First-principles data

SnMg2SiN4 [C2], Al_Si, 1 out of 4 by GGA-PBEsol -> a-axis lattice constant 10.11 Å, b 4.717 Å, unit cell dimension c 9.379 Å, ⟨dNN⟩ (dopant site, 4-fold coordination) 1.889 Å, ΔV/V (per-atom volumes) 1.371 %
ferroelectric orthorhombic ZrO2 by RPBE (remark: doubtful: it includes the strain energy of another functional's geometry) -> formation enthalpy -3.23 eV/atom [lab value: ZrO2 (baddeleyite, P21/c): formation enthalpy -1097.5 kJ/mol, or -3.7915 eV/atom (298.15 K)]
MoSrBaO4 [I4mm] by MACE-MPA-0 (machine-learned potential) -> cell volume per atom 15.7 Å3/atom
NiIrSi2 [Pmm2], Ni_Si× (next to 2 Ir, 4 Ni and 6 Si), 32-atom host supercell, chemical potentials taken from the elemental phases by GGA-PBEsol -> formation enthalpy 1.30 eV
BiSnSbTe4 [R-3m], isolated sheet, 1 monolayer by r2SCAN+rVV10 (remark: doubtful) -> ionisation energy 5.04 eV
BiSbSeTe2 [R3m] by HSE06@PBE (remark: doubtful: the gap is so narrow that the bands may be crossed or inverted) -> calculated band-gap energy 0.04 eV
Zn5CdS3Se3 [P3m1], V_Zn× (site 3 of 5), 36-atom host supercell, chemical potentials taken from the elemental phases by r²SCAN -> formation enthalpy 4.34 eV
MoWS2Se2 [Cm] by PBE+D3(BJ) (remark: doubtful) -> conduction-band effective mass 0.51 m0